Relaxed structures from a DFT study of Sn on Zn's site at the threading mixed (a+c) dislocation in ZnO (P63mc)

They can include metastable forms and reference structures, such as a clean host or a free molecule. Learned potentials proposed many of the starting structures, and made any amorphous part.

The defect in the dipole's cell (O336SnZn335), relaxed in r2SCAN:
672
Lattice="19.4025 -19.5811 2.2742 19.1206 19.5811 -3.3933 0 0 10.4225" pbc="T T T"
O 21.894 9.298 -1.961
O 17.094 12.107 -2.015
O 23.552 12.126 -1.992
O 15.591 15.001 -1.956
O 20.343 12.104 -1.933
Zn 28.36 7.49 -1.752
O 18.889 14.916 -1.827
O 22.131 14.926 -1.823
Zn 13.813 10.282 -1.664
Zn 26.727 10.252 -1.609
O 17.652 17.722 -1.605
O 20.871 17.713 -1.609
Zn 15.457 13.072 -1.467
Zn 25.15 7.488 -1.416
Zn 17.016 10.21 -1.43
Zn 23.509 10.262 -1.388
Zn 25.179 13.059 -1.406
Zn 26.877 4.743 -1.341
Zn 18.686 7.417 -1.312
Zn 21.943 7.457 -1.277
Zn 20.272 10.228 -1.332
Zn 18.709 13.015 -1.305
Zn 21.955 13.04 -1.287
Zn 17.25 15.816 -1.182
Zn 20.505 4.664 -1.1
Zn 23.724 4.685 -1.131
Zn 20.514 15.821 -1.131
Zn 35.8 0.881 -0.942
Zn 25.72 1.921 -0.863
Zn 28.823 2.111 -0.912
Zn 19.277 18.614 -0.891
Zn 32.669 1.155 -0.796
Zn 19.349 1.899 -0.821
Zn 22.542 1.9 -0.82
O 32.864 4.72 -0.68
Zn 30.675 -0.577 -0.618
Zn 21.321 -0.896 -0.484
Zn 24.514 -0.895 -0.499
Zn 27.677 -0.847 -0.477
O 8.456 1.94 -0.523
O 11.655 1.883 -0.54
Zn 34.597 3.754 -0.412
O 7.223 4.706 -0.293
Zn 26.574 -3.678 -0.156
Zn 13.011 0.555 -0.225
O 31.687 -4.403 -0.112
O 10.553 4.622 -0.133
O 9.03 7.476 -0.089
Zn 3.66 0.913 0.026
Zn 6.854 0.929 0.006
Zn 10.031 0.874 -0.008
Zn 17.029 -3.751 0.147
Zn 29.863 -3.576 0.06
O 29.887 4.752 0.072
O 10.693 10.317 0.055
Zn 28.381 -6.44 0.156
Zn 5.591 3.733 0.24
O 12.306 7.383 0.163
O 28.266 7.526 0.212
Zn 8.837 3.712 0.3
O 13.956 4.4 0.347
O 13.865 10.303 0.332
Zn 7.366 6.54 0.43
O 26.66 10.293 0.359
Zn 31.617 -6.338 0.473
Zn 12.126 3.569 0.508
Zn 31.58 3.948 0.488
O 15.468 7.358 0.481
O 15.502 13.107 0.522
O 12.345 -4.733 0.638
O 26.849 4.708 0.625
Zn 10.595 6.465 0.598
Zn 29.939 6.635 0.639
O 25.113 7.486 0.551
O 17.051 10.227 0.557
O 20.275 10.241 0.647
O 23.477 10.284 0.585
O 25.12 13.113 0.567
Zn 15.577 -6.581 0.686
O 33.816 -1.72 0.71
O 18.713 7.402 0.673
O 21.942 7.445 0.699
O 18.717 13.051 0.677
O 21.928 13.081 0.69
O 10.742 -7.498 0.803
O 17.245 4.545 0.774
O 23.737 4.646 0.843
Zn 12.23 9.275 0.792
Zn 28.33 9.386 0.821
O 17.265 15.88 0.807
Zn 33.325 -3.661 0.893
O 20.527 4.619 0.884
Zn 13.823 6.321 0.932
O 20.491 15.88 0.852
Zn 14.047 -3.924 1.043
O 35.781 0.99 1.036
O 28.981 1.979 1.029
Zn 13.796 12.191 0.962
O 32.595 1.343 1.125
O 25.794 1.856 1.115
Zn 26.765 6.608 1.098
Zn 15.395 9.26 1.068
Zn 25.115 9.358 1.133
O 19.238 18.683 1.088
O 7.589 -7.472 1.188
Zn 12.422 -6.593 1.222
O 9.295 -4.694 1.209
O 16.166 1.712 1.178
O 19.375 1.826 1.165
O 22.584 1.844 1.163
Zn 28.474 3.859 1.21
Zn 18.65 9.294 1.247
Zn 17.065 12.096 1.203
Zn 23.559 12.132 1.247
Zn 15.57 14.935 1.249
O 30.614 -0.519 1.32
Zn 17.069 6.467 1.251
Zn 23.569 6.542 1.331
Zn 21.901 9.326 1.273
Zn 20.331 12.1 1.297
Zn 10.819 -9.344 1.409
Zn 35.503 -0.939 1.429
Zn 15.577 3.619 1.353
Zn 20.337 6.522 1.376
Zn 18.875 14.88 1.396
Zn 22.117 14.905 1.41
O 6.197 -4.638 1.467
O 11.327 -1.955 1.512
O 14.921 -1.389 1.548
O 21.344 -0.966 1.5
O 24.551 -0.955 1.481
O 27.712 -0.917 1.494
Zn 25.351 3.746 1.5
O 34.527 3.882 1.538
O 18.122 -1.028 1.557
Zn 18.891 3.721 1.555
Zn 22.148 3.734 1.588
Zn 17.651 17.649 1.62
Zn 20.854 17.671 1.62
Zn 9.249 -6.577 1.704
O 4.962 -1.837 1.745
O 8.164 -1.828 1.651
Zn 32.504 -0.667 1.669
O 12.968 0.58 1.731
Zn 10.944 -3.843 1.761
O 23.356 -3.752 1.788
O 26.621 -3.744 1.836
Zn 27.436 1.001 1.832
O 20.135 -3.765 1.863
Zn 17.82 0.899 1.924
Zn 20.99 0.941 1.902
Zn 24.198 0.949 1.879
Zn 30.719 1.535 1.904
Zn 34.291 1.966 1.864
O 20.136 -14.891 2.041
O 23.359 -14.882 1.956
O 21.904 -6.55 2.034
O 25.148 -6.537 2.008
O 10.049 0.948 1.964
O 3.682 0.956 2.006
O 6.882 0.979 1.984
O 21.899 -12.116 2.114
O 25.148 -12.096 2.08
O 23.569 -9.327 2.099
O 26.833 -9.3 2.14
O 28.421 -6.475 2.145
O 16.966 -3.89 2.108
Zn 7.819 -3.716 2.085
O 29.948 -3.633 2.065
Zn 14.852 0.624 2.099
O 20.338 -9.347 2.21
O 18.69 -6.6 2.228
Zn 4.624 -3.724 2.225
Zn 22.958 -1.857 2.217
Zn 26.149 -1.852 2.228
Zn 29.374 -1.734 2.22
O 5.614 3.779 2.224
O 16.97 -14.84 2.26
O 18.686 -12.099 2.291
Zn 19.764 -1.864 2.274
Zn 13.045 -1.458 2.334
Zn 9.823 -0.976 2.339
O 31.382 3.67 2.347
O 8.879 3.778 2.29
Zn 19.868 -18.701 2.35
Zn 16.584 -1.979 2.37
Zn 6.584 -0.923 2.423
O 7.387 6.578 2.413
Zn 21.773 -15.878 2.547
O 17.107 -9.343 2.488
O 31.674 -6.329 2.476
Zn 21.767 -4.65 2.528
Zn 24.984 -4.635 2.502
Zn 3.362 -0.94 2.473
O 12.209 3.669 2.512
O 15.469 -12.099 2.633
O 15.487 -6.554 2.65
Zn 28.274 -4.559 2.628
Zn 33.071 4.662 2.602
O 10.636 6.501 2.585
O 29.851 6.549 2.607
Zn 18.589 -15.902 2.681
Zn 23.538 -13.056 2.677
Zn 25.202 -10.235 2.732
Zn 23.538 -7.446 2.677
Zn 26.779 -7.409 2.716
Zn 18.631 -4.7 2.707
Zn 11.732 1.737 2.679
Zn 2.091 1.853 2.735
Zn 5.289 1.882 2.7
Zn 8.494 1.872 2.709
Zn 20.326 -13.076 2.779
Zn 21.983 -10.267 2.774
Zn 28.439 -10.23 2.833
Zn 20.351 -7.475 2.796
O 12.271 9.277 2.788
O 28.257 9.328 2.789
O 13.914 -9.316 2.909
Zn 30.029 -7.363 2.918
O 13.848 -3.674 2.898
O 33.401 -3.579 2.898
Zn 7.242 4.675 2.932
O 13.877 6.318 2.936
Zn 17.153 -13.044 3.037
Zn 18.781 -10.259 2.966
O 13.852 12.186 2.964
O 12.306 -12.06 3.118
Zn 17.163 -7.477 3.09
Zn 31.588 -4.42 3.067
Zn 10.536 4.578 3.079
O 26.692 6.531 3.067
Zn 9.007 7.469 3.13
O 15.438 9.241 3.064
O 25.076 9.32 3.103
O 12.331 -6.512 3.19
Zn 15.504 -4.665 3.198
O 28.347 3.724 3.179
O 17.106 6.426 3.241
O 18.671 9.273 3.231
O 21.893 9.298 3.249
O 17.098 12.1 3.195
O 23.551 12.127 3.219
Zn 15.588 -10.257 3.315
Zn 30.023 4.736 3.281
O 23.532 6.483 3.305
Zn 10.651 10.318 3.27
O 20.344 12.102 3.278
O 15.603 14.981 3.253
O 10.732 -9.287 3.375
O 35.462 -0.867 3.406
O 15.643 3.538 3.359
O 20.335 6.475 3.356
Zn 12.24 7.37 3.372
O 18.895 14.909 3.384
O 22.133 14.926 3.388
Zn 13.978 -13.018 3.47
O 18.901 3.652 3.544
O 25.281 3.657 3.474
Zn 13.84 4.398 3.528
Zn 28.347 7.504 3.458
Zn 13.812 10.277 3.548
Zn 14.003 -7.47 3.557
O 32.442 -0.605 3.632
O 22.116 3.66 3.569
Zn 26.722 10.258 3.602
O 17.668 17.708 3.605
O 20.878 17.709 3.602
O 9.162 -6.506 3.671
O 10.804 -3.709 3.725
Zn 15.407 7.349 3.693
Zn 15.46 13.057 3.747
Zn 12.408 -10.217 3.778
O 27.376 0.922 3.832
O 34.264 2.089 3.842
Zn 25.14 7.496 3.794
Zn 17.017 10.205 3.782
Zn 23.506 10.265 3.824
Zn 25.178 13.062 3.805
Zn 12.511 -4.677 3.887
Zn 33.847 -1.899 3.906
O 17.782 0.826 3.901
O 20.949 0.863 3.882
O 24.145 0.867 3.862
O 30.647 1.379 3.92
Zn 26.852 4.764 3.873
Zn 18.685 7.415 3.899
Zn 21.939 7.458 3.934
Zn 20.272 10.226 3.879
Zn 18.711 13.01 3.907
Zn 21.955 13.04 3.925
Zn 10.838 -7.449 4.049
Zn 17.204 4.599 3.983
Zn 17.255 15.805 4.029
O 7.731 -3.637 4.057
O 14.774 0.57 4.059
Zn 20.503 4.664 4.11
Zn 23.717 4.686 4.079
Zn 20.516 15.819 4.08
O 4.57 -3.66 4.202
O 22.921 -1.923 4.197
O 26.131 -1.913 4.211
O 29.327 -1.859 4.237
Zn 28.873 2.119 4.179
O 19.875 -18.644 4.33
O 16.589 -2.105 4.346
O 19.718 -1.937 4.252
O 12.961 -1.327 4.297
O 9.734 -0.884 4.326
Zn 35.794 0.88 4.254
Zn 32.612 1.267 4.279
Zn 25.736 1.924 4.326
Zn 19.285 18.609 4.321
Zn 7.628 -7.454 4.432
O 6.513 -0.848 4.404
Zn 16.149 1.849 4.388
Zn 19.351 1.9 4.389
Zn 22.547 1.9 4.388
O 21.781 -15.832 4.526
Zn 9.327 -4.72 4.456
O 21.712 -4.692 4.503
O 24.961 -4.668 4.486
O 3.31 -0.874 4.453
Zn 30.674 -0.555 4.48
O 32.992 4.835 4.548
O 28.287 -4.598 4.627
O 18.574 -15.836 4.655
O 23.539 -13.021 4.655
O 21.958 -10.249 4.747
O 25.205 -10.217 4.712
O 23.515 -7.452 4.654
O 26.791 -7.414 4.703
O 18.538 -4.758 4.674
Zn 6.192 -4.657 4.707
Zn 21.323 -0.895 4.728
Zn 24.518 -0.892 4.711
Zn 27.686 -0.84 4.717
O 2.038 1.911 4.712
O 5.245 1.939 4.679
O 8.457 1.94 4.688
O 11.655 1.882 4.671
O 20.305 -13.038 4.752
O 28.468 -10.214 4.822
O 20.291 -7.486 4.764
Zn 11.248 -2.077 4.752
Zn 14.892 -1.306 4.78
Zn 18.107 -0.916 4.779
Zn 34.64 3.766 4.803
O 18.728 -10.247 4.934
O 30.08 -7.365 4.919
Zn 8.127 -1.878 4.882
O 7.226 4.706 4.918
O 17.101 -13 5
Zn 23.333 -3.69 5.014
Zn 4.935 -1.873 4.976
Zn 13.011 0.554 4.986
Zn 18.315 -17.738 5.109
O 17.072 -7.507 5.057
O 31.689 -4.417 5.097
Zn 20.138 -3.683 5.095
Zn 26.575 -3.678 5.054
O 10.554 4.623 5.079
O 9.031 7.477 5.122
Zn 23.403 -14.913 5.19
Zn 25.133 -6.49 5.239
O 15.347 -4.77 5.152
Zn 3.663 0.911 5.236
Zn 6.855 0.928 5.217
Zn 10.031 0.873 5.203
Zn 20.212 -14.928 5.28
Zn 25.159 -12.098 5.311
O 15.509 -10.266 5.28
Zn 23.581 -9.3 5.334
Zn 21.914 -6.496 5.27
Zn 29.867 -3.583 5.26
O 29.834 4.814 5.264
O 10.694 10.32 5.266
O 13.886 -13.042 5.434
Zn 21.942 -12.119 5.352
Zn 26.817 -9.281 5.367
Zn 28.38 -6.444 5.367
Zn 17.031 -3.749 5.357
O 12.306 7.384 5.375
O 28.249 7.549 5.426
Zn 17.092 -14.886 5.507
Zn 18.768 -12.108 5.536
Zn 20.383 -9.319 5.453
O 13.896 -7.516 5.521
Zn 18.735 -6.539 5.471
Zn 5.595 3.732 5.451
Zn 8.838 3.711 5.511
O 13.864 10.306 5.544
Zn 31.586 4.183 5.564
O 13.956 4.401 5.558
Zn 7.368 6.54 5.642
O 26.653 10.302 5.571
O 12.319 -10.263 5.743
Zn 17.186 -9.341 5.729
Zn 31.616 -6.348 5.684
Zn 12.126 3.569 5.72
O 15.467 7.36 5.692
O 15.5 13.113 5.737
O 12.346 -4.73 5.849
O 26.822 4.722 5.84
Zn 10.596 6.465 5.809
Zn 29.929 6.693 5.849
O 25.103 7.494 5.763
O 17.049 10.23 5.769
O 23.473 10.288 5.797
O 25.116 13.118 5.779
Zn 15.579 -12.124 5.867
Zn 15.58 -6.578 5.896
O 33.851 -1.773 5.906
O 18.711 7.404 5.885
O 21.937 7.448 5.91
O 20.272 10.244 5.859
O 18.715 13.054 5.889
O 21.926 13.084 5.902
O 10.742 -7.491 6.014
O 17.243 4.546 5.985
Zn 12.23 9.276 6.003
Zn 28.324 9.408 6.036
O 17.261 15.883 6.019
Zn 33.333 -3.704 6.096
O 20.521 4.621 6.095
O 23.725 4.65 6.054
Zn 13.822 6.322 6.144
O 20.488 15.883 6.064
Zn 14.009 -9.351 6.155
O 35.802 0.962 6.237
O 28.955 1.991 6.22
Zn 13.795 12.194 6.174
Zn 14.047 -3.921 6.253
O 32.646 1.268 6.314
O 25.781 1.867 6.314
Zn 26.754 6.623 6.314
Zn 15.394 9.262 6.28
Zn 25.111 9.364 6.346
O 19.23 18.686 6.3
Zn 12.424 -12.1 6.365
O 7.588 -7.467 6.398
Zn 12.423 -6.59 6.432
O 9.295 -4.691 6.42
O 16.166 1.713 6.389
O 19.374 1.827 6.376
O 22.579 1.848 6.372
Zn 28.459 3.919 6.412
Zn 17.063 12.1 6.416
O 30.614 -0.452 6.518
Zn 17.068 6.468 6.463
Zn 23.562 6.546 6.543
Zn 18.648 9.296 6.459
Zn 21.898 9.329 6.485
Zn 20.329 12.103 6.509
Zn 23.557 12.136 6.459
Zn 15.564 14.943 6.464
Zn 10.815 -9.339 6.616
Zn 35.522 -0.962 6.642
Zn 15.575 3.619 6.564
Zn 20.333 6.524 6.588
Zn 18.872 14.883 6.608
Zn 22.115 14.908 6.621
O 6.197 -4.637 6.678
O 11.328 -1.953 6.722
O 21.349 -0.963 6.711
O 24.558 -0.947 6.693
O 27.722 -0.896 6.696
Zn 25.332 3.752 6.714
O 14.922 -1.387 6.759
O 18.125 -1.026 6.768
Zn 32.534 -0.785 6.849
Zn 18.887 3.722 6.766
Zn 22.139 3.736 6.8
O 34.524 3.841 6.76
Zn 17.642 17.653 6.833
Zn 20.849 17.674 6.831
Zn 9.247 -6.574 6.915
O 8.165 -1.827 6.862
O 12.968 0.58 6.942
Zn 10.944 -3.841 6.973
O 23.362 -3.748 6.999
O 26.629 -3.736 7.047
O 4.964 -1.837 6.956
Sn 30.76 1.569 7.036
O 18.251 -17.671 7.083
O 20.141 -3.76 7.073
Zn 17.82 0.9 7.136
Zn 20.987 0.942 7.113
Zn 24.186 0.953 7.088
Zn 27.364 0.997 7.062
Zn 34.346 1.928 7.089
O 23.364 -14.881 7.167
O 21.91 -6.545 7.245
O 25.153 -6.533 7.219
O 10.05 0.949 7.175
O 3.686 0.956 7.217
O 6.883 0.98 7.195
O 20.15 -14.889 7.252
O 21.907 -12.114 7.325
O 25.152 -12.094 7.291
O 23.574 -9.324 7.311
O 16.97 -3.886 7.318
Zn 7.819 -3.715 7.296
O 29.958 -3.605 7.265
Zn 14.852 0.625 7.311
O 20.347 -9.34 7.422
O 26.836 -9.296 7.352
O 18.699 -6.59 7.438
O 28.426 -6.466 7.357
Zn 4.624 -3.723 7.436
Zn 22.963 -1.854 7.428
Zn 26.155 -1.848 7.436
Zn 29.351 -1.731 7.442
O 31.328 3.59 7.386
O 5.615 3.78 7.436
O 17.004 -14.826 7.471
O 18.704 -12.089 7.503
Zn 19.767 -1.861 7.485
Zn 13.046 -1.457 7.545
O 8.879 3.779 7.501
Zn 19.871 -18.704 7.559
Zn 16.586 -1.976 7.581
Zn 9.824 -0.975 7.55
Zn 6.585 -0.922 7.634
O 7.387 6.579 7.624
O 17.126 -9.322 7.696
O 31.674 -6.322 7.688
Zn 21.772 -4.646 7.739
Zn 24.991 -4.631 7.713
Zn 3.366 -0.94 7.685
O 12.209 3.67 7.723
Zn 21.781 -15.88 7.758
O 15.514 -12.05 7.833
Zn 28.285 -4.551 7.838
Zn 33.072 4.607 7.81
O 10.637 6.502 7.797
O 29.861 6.511 7.814
Zn 18.607 -15.903 7.89
Zn 23.543 -13.056 7.889
Zn 25.206 -10.233 7.943
Zn 23.543 -7.442 7.888
Zn 26.783 -7.405 7.927
O 15.492 -6.547 7.861
Zn 18.636 -4.692 7.919
Zn 11.733 1.738 7.89
Zn 2.096 1.852 7.947
Zn 5.291 1.883 7.912
Zn 8.495 1.873 7.92
Zn 20.336 -13.075 7.991
Zn 21.988 -10.265 7.985
Zn 28.44 -10.229 8.045
Zn 20.356 -7.47 8.007
O 12.272 9.28 7.999
O 28.263 9.316 8.002
O 13.924 -9.303 8.121
Zn 30.03 -7.361 8.131
O 13.849 -3.669 8.109
O 33.397 -3.567 8.108
Zn 7.242 4.676 8.143
O 13.878 6.319 8.147
Zn 17.17 -13.031 8.244
Zn 18.79 -10.251 8.178
O 13.851 12.192 8.175
O 12.321 -12.044 8.335
Zn 17.172 -7.46 8.303
Zn 31.59 -4.413 8.284
Zn 10.536 4.579 8.29
O 26.703 6.516 8.282
Zn 9.007 7.471 8.342
O 15.438 9.243 8.276
O 25.08 9.314 8.315
O 12.332 -6.506 8.401
Zn 15.507 -4.657 8.408
O 28.378 3.691 8.376
O 18.67 9.276 8.443
Zn 15.61 -10.219 8.532
Zn 30.038 4.723 8.541
O 17.107 6.427 8.452
O 23.536 6.481 8.518
Zn 10.652 10.321 8.481
O 10.73 -9.278 8.585
O 35.444 -0.864 8.619
O 15.644 3.539 8.57
O 20.337 6.476 8.568
Zn 12.241 7.372 8.584
Zn 14.033 -12.918 8.704
O 25.291 3.654 8.687
Zn 13.841 4.399 8.739
Zn 14.007 -7.457 8.768
O 32.394 -0.62 8.804
O 18.902 3.653 8.756
O 22.121 3.661 8.782
O 9.161 -6.502 8.883
O 10.804 -3.706 8.937
Zn 15.408 7.351 8.905
Zn 12.412 -10.192 8.984
O 27.356 0.913 9.042
O 30.612 1.369 9.026
O 34.244 2.063 9.046
Zn 12.512 -4.671 9.099
Zn 33.831 -1.891 9.143
O 17.781 0.825 9.113
O 20.947 0.862 9.093
O 24.138 0.865 9.071
Zn 17.204 4.6 9.195
Zn 10.839 -7.441 9.261
O 7.73 -3.634 9.268
O 14.774 0.57 9.27
O 4.567 -3.657 9.414
O 22.917 -1.925 9.407
O 26.126 -1.915 9.417
O 29.313 -1.853 9.43
O 19.885 -18.65 9.54
O 19.715 -1.939 9.463
O 12.96 -1.326 9.508
O 9.732 -0.883 9.537
Zn 7.625 -7.446 9.645
O 16.587 -2.107 9.557
O 6.511 -0.846 9.615
Zn 16.149 1.849 9.6
O 21.78 -15.832 9.738
Zn 9.326 -4.716 9.668
O 21.71 -4.694 9.714
O 24.96 -4.669 9.696
O 3.306 -0.872 9.665
O 28.289 -4.594 9.836
O 18.572 -15.843 9.867
O 23.538 -13.02 9.867
O 25.205 -10.216 9.924
O 23.514 -7.453 9.865
O 26.792 -7.412 9.914
O 18.534 -4.762 9.886
Zn 6.19 -4.653 9.919
O 2.035 1.912 9.924
O 5.242 1.94 9.891
O 20.299 -13.041 9.966
O 21.954 -10.25 9.959
O 28.468 -10.212 10.034
O 20.288 -7.49 9.976
Zn 11.247 -2.075 9.964
Zn 14.89 -1.306 9.991
Zn 18.105 -0.917 9.991
O 18.721 -10.254 10.147
O 30.082 -7.36 10.131
Zn 8.126 -1.876 10.093
O 17.088 -13.013 10.211
Zn 23.331 -3.692 10.226
Zn 4.932 -1.87 10.188
Zn 18.328 -17.748 10.317
O 17.067 -7.517 10.27
Zn 20.135 -3.686 10.307
Zn 23.403 -14.913 10.401
Zn 25.132 -6.49 10.45
O 15.344 -4.774 10.363
Zn 20.21 -14.932 10.492
Zn 25.158 -12.098 10.522
O 15.499 -10.288 10.498
Zn 23.579 -9.301 10.545
Zn 21.911 -6.498 10.481
Zn 21.939 -12.12 10.563
Zn 26.817 -9.28 10.578
Zn 17.089 -14.898 10.72
O 13.869 -13.093 10.66
Zn 18.757 -12.116 10.746
Zn 20.377 -9.323 10.664
O 13.893 -7.523 10.732
Zn 18.73 -6.544 10.684
O 12.316 -10.276 10.949
Zn 17.177 -9.351 10.945
Zn 15.568 -12.146 11.094
Zn 14.004 -9.357 11.367
Zn 12.422 -12.108 11.58
O 18.245 -17.671 12.291
